First-principles data

Q: What does DD-r2SCANH give for SnS2 in I41/amd?
A: The calculated width of the largest electronic gap close to EF is 2.306 eV and the calculated energy gap between occupied and unoccupied states is 2.306 eV.
Experiment gives SnS2 (hexagonal, P-3m1) a band gap of 2.22 eV (300 K).

Task: estimate the MACE-MPA-0 (machine-learned potential) result for Al substituting for Cd in NaCuCdS2 in P3m1 (1 in 9).
Answer: substitutional energy -0.87 eV